First-principles data

## Pb<sub>2</sub>HfTiO<sub>6</sub> (Pmm2)
GGA-PBE results
calculated band gap: 2.35 eV